In3Ga2P4As in Cm, Pb substituting for Ga (site 2 of 2), 1 in 6 | PBEsol | calculated widest gap near the Fermi level 0.286 eV | calculated gap between filled and empty levels 0.000 eV